First-principles data

1. Ag1 Ga1 S1 Se1 (No. 156): PBE+D3 (remark: doubtful: it includes the strain energy of another functional's geometry) ΔEf -0.1 eV/atom
2. GaAlAs2 (F-43m): PBEsol ΔEf -0.4 eV/atom